DFT results

RPBE-D3//r²SCAN+rVV10 run on CO-adsorbed hydroxylated m-ZrO2 (-111) surface, 4.5 bridging OH groups/nm², associative (non-dissociative) adsorption at 0.75 nm⁻² (remark: not checked against measurements) finished: adsorption energy E_ads (negative = exothermic) = -0.34 eV
HSE06-D3//r²SCAN+rVV10 run on MeCHO adsorbed on Si(100)-(2×1), with one OH and one H on each dimer, and every OH on the same side of the row, associative (non-dissociative) adsorption at 0.85 nm⁻² (remark: not checked against measurements; at best metastable, as a reacted form is lower in r2SCAN+rVV10) finished: adsorption energy E_ads (negative = exothermic) = -0.59 eV
RPBE-D3//r²SCAN+rVV10 run on WCl5 adsorbed on a bare anatase TiO2(101) slab, associative (non-dissociative) adsorption at 0.86 nm⁻² (remark: not checked against measurements) finished: adsorption energy E_ads (negative = exothermic) = -1.64 eV
r²SCAN+rVV10 run on Mo(NMe2)4 adsorbed on bare Ru(0001), associative (non-dissociative) adsorption at 0.99 nm⁻² (remark: this method missed its lab check) finished: adsorption energy E_ads (negative = exothermic) = -4.40 eV
rev-vdW-DF2//r²SCAN+rVV10 run on Cl2 adsorbed on β-Si3N4(0001) with 6.0 NH2 and 6.0 NH per nm², coverage 0.67 per nm², intact (remark: not checked against measurements) finished: adsorption energy E_ads (negative = exothermic) = -0.72 eV
rev-vdW-DF2//r²SCAN+rVV10 run on SiHCl3 on the pristine bixbyite Y2O3 (111) surface, associative (non-dissociative) adsorption at 0.52 nm⁻² (remark: not checked against measurements; at best metastable, as a reacted form is lower in r2SCAN+rVV10) finished: adsorption energy E_ads (negative = exothermic) = -1.51 eV
HSE06-D3//r²SCAN+rVV10 run on clean InP(110) with adsorbed C2H6, associative (non-dissociative) adsorption at 0.68 nm⁻² (remark: the same calculation in r2SCAN+rVV10 missed its lab check) finished: adsorption energy E_ads (negative = exothermic) = -0.37 eV
rev-vdW-DF2//r²SCAN+rVV10 run on CoCp2 adsorbed on amorphous HfO2 with 6.7 OH per nm², associative (non-dissociative) adsorption at 0.84 nm⁻² (remark: not checked against measurements; one small patch, and a learned potential made the glass) finished: adsorption energy E_ads (negative = exothermic) = -0.88 eV
rev-vdW-DF2//r²SCAN+rVV10 run on (3-aminopropyl)triethoxysilane adsorbed on amorphous SiO2 with 4.1 F per nm², associative (non-dissociative) adsorption at 0.69 nm⁻² (remark: not checked against measurements; one small patch, and a learned potential made the glass; the surface is metastable, as it has a lower form) finished: adsorption energy E_ads (negative = exothermic) = -1.11 eV
HSE06-D3//r²SCAN+rVV10 run on Ti(NMe2)4 adsorbed on bare AlN(10-10), associative (non-dissociative) adsorption at 0.59 nm⁻² (remark: not checked against measurements; partly dissociated, with a bond stretched by over 18%) finished: adsorption energy E_ads (negative = exothermic) = -5.11 eV
rev-vdW-DF2 run on cyclo[CH2CH2CH2CH2CH2] adsorbed on Si-terminated ZrSi2(021) (axes c < a < b) (remark: this method missed its lab check) finished: E_ads (negative if bound) = -0.41 eV, formation energy relative to CH4(g) and H2(g) = 3.05 eV
HSE06-D3//r²SCAN+rVV10 run on Ga(NMe2)3 adsorbed on hydroxylated α-Al2O3(0001), with 15.3 bridging OH per nm², associative (non-dissociative) adsorption at 0.73 nm⁻² (remark: not checked against measurements; counts from the monomer, though the vapour can be largely dimers) finished: adsorption energy E_ads (negative = exothermic) = -1.72 eV
vdW-DF2 run on Al(NMe2)3 adsorbed on Ir(111), with a quarter layer of O in fcc hollows (2×2), coverage 0.98 per nm², intact (remark: not checked against measurements; counts from the monomer, though the vapour can be largely dimers) finished: adsorption energy E_ads (negative = exothermic) = -2.21 eV
RPBE//rev-vdW-DF2 run on atomic I adsorbed on Al-terminated θ-CuAl2(001) (remark: the same calculation in rev-vdW-DF2 missed its lab check) finished: E_ads (negative if bound) = -2.38 eV, formation energy relative to HI(g) and H2(g) = -1.35 eV
ωB97M-V//r²SCAN+rVV10 run on H2 on a Si0.5Ge0.5(100) slab with Si-bound OH and Ge-bound H on each dimer, on alternating sides of the row, associative (non-dissociative) adsorption at 0.82 nm⁻² (remark: not checked against measurements; one random arrangement of the alloy) finished: adsorption energy E_ads (negative = exothermic) = -0.10 eV
r²SCAN+rVV10//rev-vdW-DF2 run on cyclo[CH(SiCl3)CHCHCHCH]/TaSi2(10-12) adsorption system (Si-terminated surface) (remark: the same calculation in rev-vdW-DF2 missed its lab check) finished: E_ads (negative if bound) = -1.48 eV, E_form using HCl, SiH4, CH4 and H2 gases as references = 2.60 eV
r²SCAN+rVV10//rev-vdW-DF2 run on Co(CH2CHCH2)(CO)3 on the Co/Si-terminated CoSi(100) surface at an initial Si adatom coverage of 14.1 nm⁻², surface cell area 1.56 nm² (remark: the same calculation in rev-vdW-DF2 missed its lab check on clean surfaces; the slab's lower magnetic state isn't used) finished: E_ads (negative if bound) = -0.63 eV
RPA+rSE@PBEsol//r²SCAN+rVV10 run on NH3 adsorbed on bare Cu2O(111), coverage 0.81 per nm², intact finished: adsorption energy E_ads (negative = exothermic) = -1.71 eV
RPA@PBEsol//r²SCAN+rVV10 run on atomic O adsorbed on bare θ-TaN(0001), ending in Ta, areal density of adsorbates: 1.12 nm⁻² (remark: not checked against measurements; the surface is metastable, as it has a lower form) finished: adsorption energy E_ads (negative = exothermic) = -7.92 eV
HSE06-D3//r²SCAN+rVV10 run on ZnCl2 adsorbed on bare β-Ga2O3(010), coverage 0.73 per nm², intact (remark: not checked against measurements; the surface is metastable, as it has a lower form; at best metastable, as a reacted form is lower in r2SCAN+rVV10) finished: adsorption energy E_ads (negative = exothermic) = -3.08 eV
ωB97M-V//r²SCAN+rVV10 run on EtOH adsorbed on GaN(0001), with OH on three in four of the top Ga atoms and H2O on the rest, associative (non-dissociative) adsorption at 0.95 nm⁻² (remark: not checked against measurements; the slab has an unscreened polarization field; the surface is metastable, as it has a lower form) finished: adsorption energy E_ads (negative = exothermic) = -0.69 eV
rev-vdW-DF2 run on SiH2Br2 adsorbate on the clean (111) surface of copper, associative (non-dissociative) adsorption at 1.14 nm⁻² (remark: the same calculation in r2SCAN+rVV10 missed its lab check; at best metastable, as a reacted form is lower in r2SCAN+rVV10) finished: adsorption energy E_ads (negative = exothermic) = -0.58 eV
rev-vdW-DF2//r²SCAN+rVV10 run on atomic H adsorbed on hydroxylated bixbyite In2O3(111), with 3.4 bridging OH per nm², coverage 0.56 per nm² (remark: not checked against measurements; a self-trapped state could be lower; the gap nearly closes, so it's sensitive to the cell and method) finished: adsorption energy E_ads (negative = exothermic) = -3.20 eV, ΔE_ads relative to ½ H2(g) = -0.77 eV
rev-vdW-DF2 run on CH3NCH2 adsorbed on tetragonal MoSi2(110) with mixed Mo/Si termination (remark: this method missed its lab check) finished: E_ads (negative if bound) = -2.15 eV, energy of formation from CH4(g), NH3(g) and H2(g) = 0.96 eV
r²SCAN+rVV10//rev-vdW-DF2 run on MoCl4 adsorbed on Mo(110) precovered with 7.1 NH per nm², 1.12 nm² cell (remark: the same calculation in rev-vdW-DF2 missed its lab check on clean surfaces; the layer rearranges into a higher form than its reference, and a lower one may exist; it may split as it lands; the layer has a lower arrangement that the search missed; the search may have missed a lower arrangement of the layer) finished: E_ads (negative if bound) = -5.05 eV
rev-vdW-DF2//r²SCAN+rVV10 run on CF4/graphene (freestanding), associative (non-dissociative) adsorption at 0.77 nm⁻² (remark: not checked against measurements) finished: adsorption energy E_ads (negative = exothermic) = -0.17 eV
HSE06-D3//r²SCAN+rVV10 run on SiH2Cl2 adsorbed on a free monolayer of MoS2, coverage 0.72 per nm², intact (remark: not checked against measurements) finished: adsorption energy E_ads (negative = exothermic) = -0.52 eV
optB88-vdW//rev-vdW-DF2 run on cyclo-C(CH2)CHCHCHCH adsorption structure on Rh(211) (remark: the same calculation in rev-vdW-DF2 missed its lab check) finished: E_ads (negative if bound) = -3.58 eV, formation energy relative to CH4(g) and H2(g) = 4.19 eV
r²SCAN+rVV10 run on Ga(NMe2)3 adsorbed on hydroxylated wurtzite ZnO(10-10), with 3.0 terminal OH, 3.0 bridging OH and 3.0 H2O per nm², associative (non-dissociative) adsorption at 0.75 nm⁻² (remark: not checked against measurements; counts from the monomer, though the vapour can be largely dimers; at best metastable, as a reacted form is lower in r2SCAN+rVV10; a bond of the surface opens) finished: adsorption energy E_ads (negative = exothermic) = -1.72 eV
rev-vdW-DF2 run on CH3CH(CH3)CH3 adsorbed on Al/Ni-terminated NiAl(110) (remark: this method missed its lab check) finished: E_ads (negative if bound) = -0.36 eV, formation energy relative to CH4(g) and H2(g) = 1.53 eV
RPBE-D3//r²SCAN+rVV10 run on imidazole adsorbed on 4H-SiC(0001), with one OH on each top Si atom, associative (non-dissociative) adsorption at 1.02 nm⁻² (remark: not checked against measurements; an idealized termination) finished: adsorption energy E_ads (negative = exothermic) = -0.40 eV
rev-vdW-DF2 run on CH3CCH adsorbed on the N/Ti termination of TiN(100) (remark: this method missed its lab check) finished: E_ads (negative if bound) = -0.63 eV, formation energy relative to CH4(g) and H2(g) = 4.21 eV